Calculated properties

Sn2PbS2Se (001) (space group Cmc21), film thickness 8.8 Å | DFT-HSE06 | valence band maximum below the vacuum level: 4.88 eV
Al2CuAgTi2 (space group Amm2), neutral Ag vacancy (12-fold site), vs. pure elements, 36 atoms/cell | DFT-PBEsol | E_form: 1.22 eV
Mo3WTa4 (space group Pmmm), neutral Ta vacancy (next to 4 Mo and 4 W), vs. pure elements, 32 atoms/cell | r2SCAN+SOC | E_form: 4.94 eV
AlIrLa (space group P-62m) | PET-OMat-S (machine-learned potential) | lowest zone-center optical phonon frequency (negative if imaginary): 66.83 cm⁻¹
L12 Ni3Fe (space group Pm-3m), Be substituting for Ni, 1 in 24 | MS1 | density of states within about 0.4 eV of the Fermi energy: 0.625 states/eV per atom | spin polarization near EF: -57.42 % | maximum atom-resolved spin moment: 3.074 Bohr magnetons
Ga6S6Te2Se (space group C2/m) | r2SCAN+D3(BJ) (remark: doubtful: it includes the strain energy of another functional's geometry) | ΔHf: -0.56 eV/atom
GaPd2Ba (space group Pmmn), neutral Ba self-interstitial, vs. pure elements, 32 atoms/cell | DFT-r2SCAN | E_form: 1.84 eV
ZnLa2Ca (space group P4/mmm), neutral Zn vacancy, vs. pure elements, 32 atoms/cell | MACE-MPA-0 (machine-learned potential) | E_form: 1.38 eV